Calculated properties

monoclinic MgZr₂ (101̄1) surface [C2/m], 10.9 Å thick film by LDA → calculated bandgap energy 0.00 eV
monoclinic PtSe₂Br₂ [C2/m] by r2SCAN+D3(BJ) → calculated bandgap energy 0.94 eV
tetragonal Mg₂PdBi (110) surface [P4/mmm], 9.3 Å thick film by HSE06 → calculated bandgap energy 0.00 eV
rhombohedral Cs₂K₂CdAsP [R3m] by HSE06 → calculated bandgap energy 1.25 eV